DFT results

Ca₃ZnO₄ (space group P2/m); DFT (r2SCAN); total magnetic moment per atom: 0.00 μB/atom